Computed values

AgTlO2 [R-3m, #166]
functional: SevenNet-0 (machine-learned potential)
formation energy: -0.52 eV/atom